Crystal, Symmetry, Case, Theory, Remark, Result
intermetallic MgAl, R-3m, -, DFT (PBE), -, electronic density of states near the Fermi level (within about 0.2 eV) 0.397 states/eV per atom; mean Fermi velocity ⟨v_F⟩ 11.99 10⁵ m/s
TiSSe, P3m1, "2D form, 3 ML", PBE+D3(BJ), -, electronic density of states near the Fermi level (within about 0.2 eV) 0.237 states/eV per atom
rutile VO2(001) surface, P42/mnm, thickness t = 5.7 Å, DFT-LDA, -, electronic density of states near the Fermi level (within about 0.2 eV) 0.523 states/eV per atom; spin polarization near the Fermi level 94.82 %; largest on-site spin moment 1.233 μ_B
Ru2B3 (ruthenium boride), P63/mmc, "(10-10) facet, thickness t = 10.0 Å", DFT (PBEsol), -, electronic density of states near the Fermi level (within about 0.2 eV) 0.330 states/eV per atom
intermetallic CoAgCu2Al6, P3m1, -, DFT (PBEsol), -, electronic density of states near the Fermi level (within about 0.2 eV) 0.204 states/eV per atom
Pt3Se4Te2, P3m1, "2D form, 2 ML", DFT-LDA, -, electronic density of states near the Fermi level (within about 0.2 eV) 0.312 states/eV per atom
HfTaS2Se2, Pm, -, DFT (PBEsol), -, electronic density of states near the Fermi level (within about 0.2 eV) 0.343 states/eV per atom
Pd4Ni2Si3 (palladium nickel silicide), Amm2, "(010) facet, thickness t = 15.9 Å", DFT (PBE), -, electronic density of states near the Fermi level (within about 0.2 eV) 0.276 states/eV per atom
B2 AuMg, Pm-3m, "(110) surface, 9.2 Å film", DFT (PBEsol), -, electronic density of states near the Fermi level (within about 0.2 eV) 0.318 states/eV per atom
TiNbO4, -, "(100) film, about 10 Å thick ({110} on the underlying tetragonal axes), with S for the outermost O", revPBE+U, -, electronic density of states near the Fermi level (within about 0.2 eV) 0.277 states/eV per atom; spin polarization near the Fermi level 38.76 %; largest on-site spin moment 0.920 μ_B
WP, -, "(100) film, about 11 Å thick, with Sb for the outermost P", DFT-LDA, -, electronic density of states near the Fermi level (within about 0.2 eV) 0.442 states/eV per atom
AlFe2Si, Fm-3m, -, DFT (PBEsol), -, electronic density of states near the Fermi level (within about 0.2 eV) 0.776 states/eV per atom; mean Fermi velocity ⟨v_F⟩ 3.211 10⁵ m/s
Sr2AgO4 (strontium silver oxide), I4/mmm, "(001) facet, thickness t = 12.5 Å", AM05, doubtful, electronic density of states near the Fermi level (within about 0.2 eV) 0.216 states/eV per atom
bcc Fe(001) surface, -, thickness t = 7.2 Å, DFT (PBEsol), doubtful, electronic density of states near the Fermi level (within about 0.2 eV) 1.112 states/eV per atom
intermetallic FePt, -, "film with its surfaces parallel to the (110) planes, roughly 8 Å in thickness, outermost Fe sites occupied by Co", WC, -, electronic density of states near the Fermi level (within about 0.2 eV) 1.079 states/eV per atom; spin polarization near the Fermi level -47.34 %; largest on-site spin moment 2.951 μ_B
SrAlGe, P-6m2, "(11-20) surface, 10.8 Å film", DFT-LDA, -, electronic density of states near the Fermi level (within about 0.2 eV) 0.429 states/eV per atom